Simulation summary

With r2SCAN+rVV10, we obtain for SrCa2SnS4 (No. 10) an E_f of -1.94 eV/atom.
Calculations on AgErSe2 (No. 19) with r2SCAN meta-GGA yield an E_f of -1.41 eV/atom.
Calculations on LuRe2OsSi2 (No. 38) with r2SCAN meta-GGA yield an E_f of -0.56 eV/atom.
Calculations on Lu5Os3Ir8B2 (P3m1) with r2SCAN meta-GGA yield an E_f of -0.68 eV/atom.